Calculated properties

With r²SCAN, we obtain for Tc on Hf's site in monoclinic HfO2 [P21/c] (in its lowest form at each charge) (remark: not checked against measurements) a (1+/0) defect level above the top of the valence band of 1.43 eV, a pressure coefficient of the (+1/0) charge transition level with respect to the valence band edge of 32 meV/GPa and a d(E_C − E_T)/dp, +1/0 level of -27 meV/GPa.
With r²SCAN, we obtain for a complex of carbon on the oxygen site and an interstitial hydrogen atom (C_O–H_i) in beta-Ga2O3 [C2/m] (charge +3, on the O site with 3 Ga at 1.84 to 1.94 Å, atom: O with 1 C at 1.46 Å and 2 Ga at 1.93 to 2.14 Å, 1.5 Å from the defect) a ground-state partial charge on oxygen from Bader analysis of -1.20 e and a change in O Bader charge relative to the perfect crystal of 0.10 e.
With harmonic transition-state theory on RPBE//rev-vdW-DF2, we obtain for the reaction SiHN(C(CH3)(NCH3))(CH3)* → SiN(C(CH3)(NCH3))(CH3)* + H* on Sc/Si-terminated ScSi(010) (axes c < a < b) (remark: the program warned about an electronic state) a log₁₀ of the forward rate constant k_f (s⁻¹) at 200 °C of 9.2, a log₁₀ of the forward rate constant k_f (s⁻¹) at 300 °C of 9.9, a log₁₀ of the forward rate constant k_f (s⁻¹) at 400 °C of 10.5 and a 300 °C reverse rate constant per site at unit coverages, log10(k/s⁻¹) of 7.4.
With PBEsol on rescaled r²SCAN geometries, we obtain for an added oxygen atom in amorphous Ta75Si25 (averaged over cells, excluding ZPE) (remark: not checked against measurements; the glass itself settled at a site, which makes this unsure; for H in metallic glasses such barriers are mostly above the measured ones; a learned potential made the glass) a diffusion barrier of 1.97 eV.